Simulation summary

With LDA on r²SCAN+rVV10 geometries, we obtain for a free-standing (100) film of 8 cation layers cut from tetragonal (P42/nmc) HfO2 (indexed on a 3.6 × 3.6 × 5.2 Å cell, with 2 H2O taken up on each face per 37 Å² cell) (remark: the same calculation in r2SCAN+rVV10 missed its lab check) a surface energy (mean of both faces, relative to the crystal and free H2O at 0 K) of 0.01 J/m².

With r²SCAN+rVV10, we obtain for a vacuum-separated ZrO₂ (101) slab containing 12 cation planes and constructed from the non-centrosymmetric orthorhombic structure (space group Pca2_1) (polar along c, added OH⁻/H⁺ ion pairs at 1 per 37 Å² cell, anion on the positive face and cation on the negative) (remark: not checked against measurements) a surface energy (mean of both faces, relative to the crystal and free H2O at 0 K) of 1.40 J/m², an energy relative to the bulk monoclinic (P21/c) phase and free H2O at 0 K of 304.6 meV per cation and an energy of the crystal that it was cut from relative to the bulk monoclinic (P21/c) phase of 34.8 meV per cation.